{"compound": "CuCoSe2", "space_group": "R3m, rhombohedral", "system": "no spin", "method": "DFT (r2SCAN)", "enthalpy of formation [eV/atom]": -0.1}
{"compound": "Zr9Ni9Al2Si7", "space_group": "P-6m2", "method": "DFT (r2SCAN)", "enthalpy of formation [eV/atom]": -0.8}
{"compound": "Ca3IrO5", "space_group": "Pmma, orthorhombic", "method": "DFT (r2SCAN)", "enthalpy of formation [eV/atom]": -2.5}
{"compound": "CoSc2ZrO6", "space_group": "Pcca, orthorhombic", "method": "r2SCAN+U", "enthalpy of formation [eV/atom]": -3.4}
{"compound": "Zr7B8N3", "space_group": "R3m, rhombohedral", "method": "DFT (r2SCAN)", "enthalpy of formation [eV/atom]": -1.3}
{"compound": "Ru2VO4F2", "space_group": "Pmn2_1, orthorhombic", "method": "r2SCAN+U", "enthalpy of formation [eV/atom]": -1.9}
{"compound": "Ag4NiTe4", "space_group": "P-1", "method": "r2SCAN+rVV10", "enthalpy of formation [eV/atom]": -0.1}
{"compound": "FeSnSe2O6", "space_group": "P2_1/c, monoclinic", "method": "r2SCAN+U+rVV10", "enthalpy of formation [eV/atom]": -1.3}
{"compound": "HfSn3", "space_group": "P2/m, monoclinic", "method": "DFT (r2SCAN)", "enthalpy of formation [eV/atom]": -0.1}
{"compound": "Mg2Sc2O5", "space_group": "Cmcm, orthorhombic", "method": "DFT (r2SCAN)", "enthalpy of formation [eV/atom]": -3.4}
{"compound": "WFe2Zn", "space_group": "Fm-3m", "method": "DFT (r2SCAN)", "enthalpy of formation [eV/atom]": 0.1}
{"compound": "GaSnO2", "space_group": "P-3, trigonal", "method": "r2SCAN+rVV10", "enthalpy of formation [eV/atom]": -1.6}
{"compound": "FeSeF7", "space_group": "P21/c", "method": "r2SCAN+U+rVV10", "enthalpy of formation [eV/atom]": -2.2}
{"compound": "ZnAlN", "space_group": "Pm, monoclinic", "method": "DFT (r2SCAN)", "enthalpy of formation [eV/atom]": -1.0}
{"compound": "cobalt diphosphide (CoP2)", "space_group": "P2_1/c, monoclinic", "method": "DFT (r2SCAN)", "enthalpy of formation [eV/atom]": -0.5}
{"compound": "tetragonal ruthenium sesquisilicide", "system": "no spin", "method": "DFT (r2SCAN)", "enthalpy of formation [eV/atom]": -0.6}
{"compound": "K2Na2VMo3O12", "space_group": "P4mm", "system": "no spin", "method": "DFT (r2SCAN)", "enthalpy of formation [eV/atom]": -2.3}
{"compound": "Li3Mg3AlP4", "space_group": "F-43m, cubic", "method": "r2SCANh", "enthalpy of formation [eV/atom]": -0.9}
{"compound": "WReCN", "space_group": "P6_3/mmc, hexagonal", "method": "DFT (r2SCAN)", "enthalpy of formation [eV/atom]": -0.2}
{"compound": "scandium oxide (Sc2O3)", "space_group": "R-3c, rhombohedral", "system": "no spin", "measured": "Sc2O3 (Ia-3): formation enthalpy = -1906.7 kJ/mol (298 K)", "method": "r2SCAN+rVV10", "enthalpy of formation [eV/atom]": -3.9}
{"compound": "InAlHfO5", "space_group": "P-1, triclinic", "method": "r2SCAN+rVV10", "enthalpy of formation [eV/atom]": -3.0}
{"compound": "Ba2V5SbAs4", "space_group": "I4/m, tetragonal", "method": "DFT (r2SCAN)", "enthalpy of formation [eV/atom]": -0.7}
{"compound": "MgV2Se4", "space_group": "C2/c", "method": "r2SCAN+rVV10", "enthalpy of formation [eV/atom]": -1.1}
{"compound": "Cu3AsP", "space_group": "P4/nmm, tetragonal", "method": "r2SCAN+rVV10", "enthalpy of formation [eV/atom]": 0.0}
{"compound": "K18BiP5", "space_group": "Cm, monoclinic", "method": "r2SCAN+rVV10", "enthalpy of formation [eV/atom]": -0.4}
{"compound": "MgNiGe3As4", "space_group": "P6_3/mmc, hexagonal", "method": "r2SCAN+rVV10", "enthalpy of formation [eV/atom]": 0.1}
{"compound": "MgMnRhSn", "space_group": "I-4m2, tetragonal", "method": "DFT (r2SCAN)", "enthalpy of formation [eV/atom]": -0.4}
{"compound": "Y4AgGa3", "space_group": "Amm2, orthorhombic", "method": "DFT (r2SCAN)", "enthalpy of formation [eV/atom]": -0.6}
{"compound": "NdHfAl2", "space_group": "P-3m1", "method": "DFT (r2SCAN)", "enthalpy of formation [eV/atom]": -0.4}
{"compound": "MgInO2", "space_group": "I4/mmm", "method": "DFT (r2SCAN)", "enthalpy of formation [eV/atom]": -2.2}
{"compound": "TaNbIr8", "space_group": "Amm2, orthorhombic", "method": "DFT (r2SCAN)", "enthalpy of formation [eV/atom]": -0.5}
{"compound": "Co2Hf2NbN5", "space_group": "C2/m", "method": "DFT (r2SCAN)", "enthalpy of formation [eV/atom]": -1.1}